Simulation summary

| Crystal | Symmetry | Case | Method | Remark | Result | measured |
|---|---|---|---|---|---|---|
| In2Al | No. 70 | - | PBEsol | - | volume per atom 23.0 A^3/atom | - |
| Ni2Ge | P63/mmc | Cd substituting for Ge, 1 in 12 | PBEsol | - | mean density of states in a window of roughly ±0.4 eV centred on EF 0.575 states/eV per atom | - |
| MgScRhZn | No. 216 | - | LDA | - | mean density of states in a window of roughly ±0.4 eV centred on EF 0.625 states/eV per atom | - |
| CaSn2Te3 | P-3m1 | (10-10) surface, 15.4 Å film | LDA | - | electron affinity χ 4.33 eV | - |
| Th4N2Bi2SO | No. 21 | - | r²SCAN | - | theoretical density 10.05 g/cm3; average nearest-neighbor distance 2.628 angstrom; a 5.952 angstrom; b-axis length 13.26 angstrom; lattice parameter c 5.953 angstrom; average bond length from O to its 4 closest atoms 2.341 angstrom | - |
| Mg3Sc6O | No. 166 | neutral Vac_{Sc} (site 2 of 2), 40-atom host supercell | optB88-vdW | - | mean density of states in a window of roughly ±0.4 eV centred on EF 1.262 states/eV per atom | - |
| Y3Sc2InN6 | No. 10 | neutral Sc_{Y} (site 2 of 2), 24-atom host supercell | HSE06 | - | calculated widest gap in the density of states around EF 1.477 eV; calculated electronic gap between occupied and empty levels 1.477 eV | - |
| InGaAl3As5 | Cm | (010) surface, 6.1 Å film | HSE06 | - | electron affinity χ 4.70 eV | - |
| SrRh2O6 | No. 162 | neutral Sr_{i}, 27-atom host supercell | AM05 | - | mean density of states in a window of roughly ±0.4 eV centred on EF 0.721 states/eV per atom; spin polarization near the Fermi level -8.24 %; total spin moment per cell 6.134 Bohr magnetons; maximum site-projected spin moment 0.583 Bohr magnetons | - |
| Na5LiO6 | No. 155 | - | r²SCAN | - | electron effective mass m* 0.62 m₀ | - |
| tetragonal BaTiO3 | P4mm | - | HSE06 | - | calculated widest gap in the density of states around EF 3.335 eV; calculated electronic gap between occupied and empty levels 3.335 eV | band gap = 3.26 eV (tetragonal, 298 K) |
| La4SbTe7 | P-4m2 | neutral Te vacancy (site 3 of 5), 24-atom cell | WC | - | mean density of states in a window of roughly ±0.4 eV centred on EF 0.180 states/eV per atom | - |
| strontium sulfite | No. 11 | (0 1 0) face, d_slab = 10.5 Å | HSE06@PBE | - | calculated minimum direct band gap 5.548 eV | - |
| Au8Sn2SiGeSb4 | C2/m | - | PBEsol | - | volume per atom 21.4 A^3/atom | - |
| La2ScPt4Al3 | P-4m2 | - | HSE06 | - | mean density of states in a window of roughly ±0.4 eV centred on EF 0.551 states/eV per atom | - |
| Ga3AsSb2 | Pmm2 | neutral Li interstitial, 24-atom cell | r²SCAN | - | calculated widest gap in the density of states around EF 0.282 eV; calculated electronic gap between occupied and empty levels 0.000 eV | - |
| MgZn4Se4Te | Imm2 | - | HSE12 | - | calculated minimum direct band gap 2.464 eV | - |
| cesium tellurite | No. 143 | Bi_{Te}, 1 out of 6 | PBEsol | - | substitutional energy 2.12 eV | - |
| PtCu4 | - | slab cut parallel to the (001) plane, approximately 7 Å thick, with Co on the outermost Cu sites | PBEsol+DMFT | - | largest lasting magnetic moment of any d shell in the paramagnetic regime 1.743 Bohr magnetons; maximum equal-time d-shell moment 1.903 Bohr magnetons | - |
| ordered P2Se1.5S1.5 | No. 4 | - | PBEsol+D3 | doubtful: it includes the strain energy of another functional's geometry | E_form -0.11 eV per atom | - |
| MgInGaO4 | Imma | - | ωB97X | - | calculated widest gap in the density of states around EF 8.604 eV; calculated electronic gap between occupied and empty levels 8.604 eV | - |
| orthorhombic YFeO3 | Pnma | (100) surface, 5.5 Å film | HSE06 | doubtful: the run may have ended in a false, metastable or unconverged electronic or spin state | maximum site-projected spin moment 2.569 Bohr magnetons | - |
| SrAg2GeS4 | No. 23 | (0 0 1) face, d_slab = 7.6 Å | r2SCAN+SOC | doubtful: it includes the strain energy of another functional's geometry | γ_surf 0.37 J/m² | - |
| Ca2MgO3 | No. 71 | (0 0 1) face, d_slab = 14.6 Å | r2SCAN+D4 | - | ionisation energy 3.44 eV | - |